Computed values

DFT-PBEsol predicts that CoNiAs (Pnma) has a lattice constant a of 5.967 Å, a lattice constant b of 3.490 Å and a lattice constant c of 6.797 Å. PET-OMat-S (machine-learned potential) predicts that Sn3Pt7 (C2/m, monoclinic) has a lowest optical phonon at the zone centre (negative if imaginary) of 37.89 cm⁻¹. PET-OMat-S (machine-learned potential) predicts that a S-for-As substitution (S_As) (site 2 of 4) in In3B2As4Sb (P1, triclinic) (1 in 16) has a substitution energy of -0.70 eV. DFT-r2SCAN predicts that a P-for-O substitution (P_O) in Sr3SiO (Pnma, orthorhombic) (25% P) (remark: doubtful: the moment doesn't fit the electron count, so bands are partly filled on this k-mesh) has a net spin moment of the cell of 0.644 μB and a largest spin moment on one atom of 0.097 μB. DFT-r2SCAN predicts that a neutral Mg-on-Ca antisite in CaMg4Rh (Pmma) (24-atom cell) (remark: doubtful: the result may have an error that comes from the set-up or the analysis) has a mean outward shift of the defect site's first shell of neighbours of 0.040 Å. PET-OMat-S (machine-learned potential) predicts that Fe4Pd4Ni (I4/mmm) has a shear modulus (Hill average) of 50.30 GPa, a Young's modulus (Hill average) of 136.3 GPa, an elastic constant C11 of 236.0 GPa, an elastic constant C12 of 107.0 GPa, an elastic constant C13 of 138.5 GPa and an elastic constant C33 of 175.1 GPa. DFT-r2SCAN predicts that a neutral Y vacancy defect (v_Y) (site 2 of 2) in Y3GeTe2 (Immm, orthorhombic) (30-atom cell) has a density of states within about 0.4 eV of the Fermi level of 0.218 states/eV per atom. r2SCAN+rVV10 predicts that a neutral native Zr interstitial (Zr_i) in Mn2ZrLiSe6 (P-3m1, trigonal) (30-atom cell, from the pure elements) has a defect formation energy of -3.24 eV. DFT-r2SCAN predicts that a Rh-for-Pt substitution (Rh_Pt) in AlCuPt2 (P4/mmm, tetragonal) (1 in 16) has a density of states within about 0.4 eV of the Fermi level of 0.240 states/eV per atom. rSCAN predicts that Cs4Se2Te3S (P1, triclinic) (remark: doubtful: it includes the strain energy of another functional's geometry) has an energy of mixing from Cs2SeS2 and Cs2SeTe2 in the Cmc21 structure of 12.39 meV/atom. DFT-PBEsol predicts that a VTiO3(110) slab (P21/m, monoclinic) (9.8 Å film) has a density of states within about 0.2 eV of the Fermi level of 0.437 states/eV per atom, a spin polarisation near the Fermi level of 40.36 % and a largest spin moment on one atom of 1.660 μB. rev-vdW-DF2 predicts that Ag3Pt2Sc2Hf (Amm2, orthorhombic) (remark: doubtful: it includes the strain energy of another functional's geometry) has an energy of formation of -0.68 eV/atom. r2SCAN+rVV10 gives Sc4PtNi2Au (R-3m) (remark: doubtful: it includes the strain energy of another functional's geometry) an energy of formation of -0.77 eV/atom. B3PW91 gives Sc2Al2Na4Te3Se5 (Cm, monoclinic) (remark: doubtful: it includes the strain energy of another functional's geometry) an energy of mixing from Na2AlScTe4 and Na2AlScSe4 in the P2/m structure of 22.54 meV/atom. DFT-PBEsol gives AlCuMg2 (P63/mmc, hexagonal) a volume of 17.2 Å³/atom. MGGAC gives a neutral Mn antisite on the Ti site (Mn_Ti) in TiMnInS3 (Cmcm, orthorhombic) (36-atom cell) (remark: not the ground state; doubtful) a density of states within about 0.4 eV of the Fermi level of 0.303 states/eV per atom, a spin polarisation near the Fermi level of -51.44 %, a net spin moment of the cell of 30.1 μB and a largest spin moment on one atom of 4.432 μB.